Computed values

compound	symmetry	system	theory	result
K5Fe2MnO6	I-42d	-	PBE+U	maximum local spin moment 4.310 μB
tetragonal In2GaPSb2	I-4m2	+2% strain along the [001] axis, no transverse cell relaxation	PBEsol	E_strained − E_unstrained 2.789 meV atom⁻¹; longitudinal stress in uniaxial tension (+) or compression (−) 1.512 GPa
monoclinic Ta5VC6	C2/m	-	PBEsol	E_f -0.63 eV/atom
SnGeBi4Te8	-	freestanding sheet, both in-plane lattice constants changed by +2.4%	HSE06@PBE	electron affinity χ 4.46 eV